DFT results

Calculations on c-[C(CH2CH3)(O)CCHCHCH]* + O* → c-[C(CH2CH3)(O)CCCHCH]* + OH* on Ru(10-15) with r²SCAN+rVV10//rev-vdW-DF2 (remark: the same calculation in rev-vdW-DF2 missed its lab check) yield an activation energy relative to the separately adsorbed reactants of 1.60 eV.
Calculations on the H2O* + Cl* -> HCl* + OH* step on the Si-terminated tetragonal WSi2(112) slab with r²SCAN+rVV10//rev-vdW-DF2 (remark: the same calculation in rev-vdW-DF2 missed its lab check; a lower minimum lies just before the saddle; the top lies below the separated reactants or products) yield an activation energy relative to the separately adsorbed reactants of 0.36 eV.
With rev-vdW-DF2, we obtain for the surface step C2H5* + O* → C2H4* + OH* on the (211) face of iridium (remark: this method missed its lab check) an activation energy relative to the separately adsorbed reactants of 1.43 eV.
Calculations on the reaction Mo(CH2CHCH2)Cp(CO)2* + O* → Mo(cyclo[CCHCHCHCH])(CH2CHCH2)(CO)2* + OH* on Mo(111) with rev-vdW-DF2 (remark: this method missed its lab check; a lower minimum lies just before the saddle) yield an activation energy relative to the separately adsorbed reactants of 0.38 eV.
Calculations on Al(CH3)_ads + H_ads → Al_ads + CH4_ads on aluminum-terminated Al3Ti(110) with r²SCAN+rVV10//rev-vdW-DF2 (remark: the same calculation in rev-vdW-DF2 missed its lab check; a lower path, on which other bonds change too, may exist) yield an activation energy relative to the separately adsorbed reactants of 1.91 eV.
Calculations on the reaction CH3CHC(O)CHCHCHC* + O* → CH2CHC(O)CHCHCHC* + OH* on Rh(111) with optB88-vdW//rev-vdW-DF2 (remark: the same calculation in rev-vdW-DF2 missed its lab check; the barrier may be too low, as DFT didn't follow the whole path) yield an activation energy relative to the separately adsorbed reactants of 1.25 eV.
Calculations on the reaction NH* + O* → OH* + N* on Si-terminated NbSi2(10-12) with RPBE//rev-vdW-DF2 (remark: the surface itself rearranges) yield an activation energy relative to the separately adsorbed reactants of 1.02 eV.
With rev-vdW-DF2, we obtain for amidine formation on Ni(111) via Me-amd(ad) + CH3OH(ad) → HMe-amd(ad) + CH3O(ad) (HMe-amd: N,N'-dimethylacetamidine, Me-amd: N,N'-dimethylacetamidinate) (remark: this method missed its lab check) an activation energy relative to the separately adsorbed reactants of 0.20 eV.
Calculations on the *Ta(NH2)F5 + *H → *Ta(NH2)F4 + *HF step over N-terminated ε-phase TaN(10-11) with r²SCAN+rVV10//rev-vdW-DF2 (remark: the same calculation in rev-vdW-DF2 missed its lab check; a bond is so stretched that an adsorbate may be little more than its pieces; freeing the products takes more than this barrier; the barrier may be far too high, as the path may not begin at the reactant's lowest pose; the path may not begin at the reactant's pose; only an estimate, as no saddle converged; a reactant or product has no intact minimum) yield an activation energy relative to the separately adsorbed reactants of 1.73 eV.
Calculations on the reaction ZrI4* + Si* → ZrI3* + SiI* on Si-terminated ZrSi2(021) (axes c < a < b) with r²SCAN+rVV10//rev-vdW-DF2 (remark: the same calculation in rev-vdW-DF2 missed its lab check) yield an activation energy relative to the separately adsorbed reactants of 0.51 eV.
With RPBE//rev-vdW-DF2, we obtain for the reaction Ni(CH2CHCH2)(Cp)* + H* → Ni(CH2CHCH2)* + CpH* on Ni-terminated δ-Ni2Si(100) (axes b < a < c) an activation energy relative to the separately adsorbed reactants of 0.66 eV.
Calculations on the reaction TiCpCl3* + H* → TiCl3* + CpH* on Al-terminated γ-TiAl(110) with rev-vdW-DF2 (remark: this method missed its lab check; the path may rise further; only an estimate, as no saddle converged) yield an activation energy relative to the separately adsorbed reactants of 0.86 eV.